Simulation summary

Cu2InGaO4 (space group P-3m1, No. 164) / r2SCAN meta-GGA / calculated minimum direct band gap 1.469 eV